DFT results

According to HSE06 on r2SCAN geometries, an In atom (bonded to 6 O at 2.14 to 2.33 Å) in low-density amorphous InGaZnO4 (5.53 g/cm³) (defect-free, quenched sample 8) (remark: such values missed their lab check, which had only other elements; a learned potential made the glass) has a ¹¹⁵In nuclear quadrupole coupling constant (C_Q) of 124 MHz.